Within r²SCAN-D4/SMD//B3LYP-D4, Si-Si bond cleavage in SiF3-SiH2F (a cluster model of silicon) by OH⁻ in aqueous solution (associative attack at 1 molar etchant, with 3 more water molecules included explicitly) (remark: this method missed its lab check) is found to have a ΔG of the first intermediate (adduct) vs. separated reactants at 25 °C of -84.6 kJ mol⁻¹, a ΔG‡ of TS2 (Si–Si scission, 25 °C) measured from the separated reactants of -7.8 kJ mol⁻¹, a G(INT2) − G(separated reactants) at 25 °C (bond broken, new group on the center) of -25.1 kJ mol⁻¹, a free energy at 25 °C of the third activated complex (2 hydrogen transfers) with the separated reactants taken as zero of -27.2 kJ mol⁻¹ and a product-complex free energy at 25 °C, referenced to the free reactants of -194.7 kJ mol⁻¹.

Within r²SCAN-D4/SMD//B3LYP-D4, the oxidation of the Ge–Si linkage in the SiGe model compound Ge(OH)2F–SiH3 with AcOOH in H2O (reactants plus 3 explicit H2O, etchant conc. 1 M, multistep oxidative route) (remark: this method missed its lab check) is found to have a ΔG of the first intermediate (adduct) vs. separated reactants at 25 °C of 26.0 kJ mol⁻¹, a Gibbs energy of the second transition state relative to the separated reactants (Si-O forms and Ge-O breaks, 25 °C) of 53.4 kJ/mol, a free energy of the second intermediate with respect to the isolated reactants, bond unbroken, 25 °C of 43.9 kJ mol⁻¹ and a Gibbs energy of the third transition state relative to the separated reactants (Ge-O forms, Ge-Si breaks, O-O breaks and H transfer, 25 °C) of 43.8 kJ/mol.

aqueous Si–F bond cleavage in Si(OH)3-F by H2O with the assistance of H3PO4 (associative attack at 1 molar etchant, with 3 more water molecules included explicitly) was studied in ωB97M-V/SMD//B3LYP-D4 (remark: this method missed its lab check), where its ΔG of the first intermediate (adduct) vs. separated reactants at 25 °C equals 39.5 kJ mol⁻¹ and its product-complex free energy at 25 °C, referenced to the free reactants equals 34.2 kJ mol⁻¹.